Computed values

Q: What does r²SCAN give for the (010) surface of In5PAs3Sb (Imm2) (8.7 Å film)?
A: The conduction band minimum below the vacuum level is 3.95 eV.

Task: estimate the optPBE-vdW result for the (10-10) surface of Na3Ba3As2Bi (P-62m) (21.2 Å film).
Answer: conduction band minimum below the vacuum level 2.20 eV

Q: What does HSE06 give for a (001)-oriented surface of scheelite-type RbO4I (d_slab = 12.9 Å)?
A: The conduction band minimum below the vacuum level is 4.21 eV.

Task: estimate the r²SCAN result for a (11-20)-oriented surface of LaNiSb (P6_3/mmc) (d_slab = 4.4 Å).
Answer: conduction band minimum below the vacuum level 3.57 eV

Task: estimate the HISS result for the (110) surface of K2GeF6 (Fm-3m) (5.8 Å film).
Answer: conduction band minimum below the vacuum level 1.35 eV

Q: What does PBEsol give for a (010)-oriented surface of InGa2P2Sb (Imm2) (d_slab = 4.1 Å)?
A: The conduction band minimum below the vacuum level is 3.87 eV.

Q: What does LDA give for a 2D slab of Cu2SnBr6 (R-3) (3-layer)?
A: The conduction band minimum below the vacuum level is 5.71 eV.

Task: estimate the PBEsol result for a (001)-oriented surface of PtO2 (Pa-3) (d_slab = 9.8 Å).
Answer: conduction band minimum below the vacuum level 6.43 eV

Task: estimate the LDA result for a (010)-oriented surface of Cd4HgSeTe4 (Cm) (d_slab = 9.1 Å).
Answer: conduction band minimum below the vacuum level 4.41 eV

Task: estimate the vdW-DF3-opt1 result for the (11-20) surface of YAgS2 (P3m1) (6.0 Å film).
Answer: conduction band minimum below the vacuum level 3.23 eV

Task: estimate the LDA result for a neutral S-site vacancy in a sheet of Ga2TeS (supercell size: 32 atoms).
Answer: conduction band minimum below the vacuum level 4.73 eV

Q: What does rVV10 give for a 2D slab of HfSnS4 (Pmc2_1) (2-layer)?
A: The conduction band minimum below the vacuum level is 6.44 eV.

Task: estimate the GAM result for a 2D slab of ZrTeHI (remark: doubtful).
Answer: conduction band minimum below the vacuum level 2.84 eV

Q: What does HSE06 give for a (100)-oriented surface of ThCuAsO (P4/nmm) (d_slab = 7.9 Å)?
A: The conduction band minimum below the vacuum level is 2.84 eV.

Q: What does SOGGA give for a (110)-oriented surface of CsClF (I4/mmm) (d_slab = 9.0 Å)?
A: The conduction band minimum below the vacuum level is 2.65 eV.

Q: What does LDA give for a (110)-oriented surface of Cd2OSe (I-42d) (d_slab = 3.9 Å)?
A: The conduction band minimum below the vacuum level is 4.30 eV.

Task: estimate the HISS result for the (100) surface of RbCuO2 (Cmcm) (12.1 Å film).
Answer: conduction band minimum below the vacuum level 2.26 eV

Task: estimate the rVV10 result for a 2D slab of YFBr2 (Immm) (4-layer).
Answer: conduction band minimum below the vacuum level 4.06 eV

Q: What does r2SCAN+rVV10 give for a (010)-oriented surface of ScBi3O6 (P2_1/c) (d_slab = 12.3 Å)?
A: The conduction band minimum below the vacuum level is 2.99 eV.

Task: estimate the LDA result for a sheet of GeO.
Answer: conduction band minimum below the vacuum level 3.32 eV

Task: estimate the HSE06 result for a (10-11)-oriented surface of MgHfO3 (R-3) (d_slab = 13.1 Å).
Answer: conduction band minimum below the vacuum level 2.06 eV

Q: What does HISS+SOC give for a (010)-oriented surface of K3BiO4 (P-1) (d_slab = 12.3 Å)?
A: The conduction band minimum below the vacuum level is 3.02 eV.

Task: estimate the PBEsol result for a (11-20)-oriented surface of BaCaZn2Ge2 (P-3m1) (d_slab = 8.7 Å).
Answer: conduction band minimum below the vacuum level 2.84 eV

Q: What does r²SCAN give for a (001)-oriented surface of HfTiSi2O8 (Immm) (d_slab = 9.6 Å)?
A: The conduction band minimum below the vacuum level is 6.01 eV.